First-principles data

PBEsol gives zinc blende GaN with Sr on 8.33% of the cation sites and Hf on 8.33% of the cation sites (stress-free, one quasi-random Ga40Sr4Hf4N48 cell) (remark: not checked against measurements) a lattice constant a of 4.610 Å. G0W0@ωB97X-D3(BJ)//ωB97X-D3(BJ) gives gaseous ZnEt(tBu) (name: (tert-butyl)(ethyl)zinc) (remark: not checked against measurements) a binding energy of occupied level 8 (counted from the highest, with levels of like energy grouped) of 14.2 eV, a binding energy of occupied level 9 (counted from the highest, with levels of like energy grouped) of 14.7 eV, a binding energy of occupied level 10 (counted from the highest, with levels of like energy grouped) of 14.8 eV, a binding energy of occupied level 11 (counted from the highest, with levels of like energy grouped) of 14.8 eV, a binding energy of occupied level 12 (counted from the highest, with levels of like energy grouped) of 15.2 eV and a binding energy of occupied level 13 (counted from the highest, with levels of like energy grouped) of 16.1 eV. r2SCAN predicts that Sb on Y's site in cubic Y2O3 (space group Ia-3) (on the Y site with 6 O neighbours at a mean 2.28 Å, net spin 0 μB at charge 0 and 1 μB at charge -1, in a metastable form at charge 0) (remark: one charge is never the lowest (negative U); the host also self-traps holes; such energies were too low in their lab check) has a vertical emission energy if radiative (hole capture at charge -1) of 2.03 eV. rev-vdW-DF2//r2SCAN+rVV10 gives the etch step (*Si)2(*SiH)Si• + SF6(g) → (*Si)2(*SiH)SiF + SF5(g) (the dangling bond taking F from SF6) on Si(100)(2×1) with two H atoms per dimer (one on each Si) (1.18 nm² cell) (remark: r2SCAN+rVV10 missed its lab check on barriers; semilocal DFT tends to lower or remove radicals' barriers) an activation barrier (from the adsorbed state) of 0.08 eV, a transition-state energy (relative to the separated reactants) of -0.15 eV, a reverse barrier (from the adsorbed products) of 1.81 eV and an overall barrier (largest rise from any state to a later one, desorption included) of 0.31 eV.